SevenNet-l3i5 (machine-learned potential) run on Ti4Mn3Pd in P4/mmm (remark: without LO-TO splitting) finished: top zone-centre optical mode = 254 cm^-1